Simulation summary

crystal, symmetry, case, theory, remark, result
BaCu₃O₄, Cmmm, "substitutional As impurity at the Cu site (site 2 of 2), site fraction 1/12", r2SCAN, -, lattice constant a 5.498 angstrom; cell parameter along the b axis 11.02 angstrom; c 3.964 angstrom; mean distance between the dopant and its 4 nearest neighbours 1.921 angstrom; per-atom volume change ΔV/V0 0.490 %
WSi₃C₄, Fmm2, -, r2SCAN, "doubtful: the cells may be in different spin or electronic states, so their differences needn't come from the stated change", lattice constant a 6.343 angstrom; cell parameter along the b axis 6.345 angstrom; c 8.921 angstrom
CsTiO₆I, P312, -, r2SCAN, -, lattice constant a 5.185 angstrom; c 6.770 angstrom
antiperovskite Co₃ZnC, -, "substitutional Cd impurity at the Zn site, dopant: Cd, 12.5%", PBEsol, -, lattice constant a 3.695 angstrom; mean distance between the dopant and its 12 nearest neighbours 2.677 angstrom; per-atom volume change ΔV/V0 0.932 %
GaAl₅As₄Sb₂, P3m1, "substitutional Zn impurity at the Al site (site 2 of 5), site fraction 1/20", r2SCAN, -, lattice constant a 4.107 angstrom; c 20.47 angstrom; mean distance between the dopant and its 4 nearest neighbours 2.480 angstrom; per-atom volume change ΔV/V0 -0.299 %
TaSn3S4Se4, P2/m, -, r²SCAN+D3(BJ), -, lattice constant a 6.501 angstrom; cell parameter along the b axis 3.695 angstrom; c 12.10 angstrom
TiPt₂Cu, I4/mmm, -, r2SCAN, -, lattice constant a 3.926 angstrom; c 7.407 angstrom; crystallographic density Dx 14.59 g/cm³; mean nearest-neighbour distance 2.699 angstrom; smallest interatomic separation 2.699 angstrom
InAlPSb, Cm, -, r2SCAN, -, lattice constant a 27.90 angstrom; cell parameter along the b axis 4.254 angstrom; c 7.375 angstrom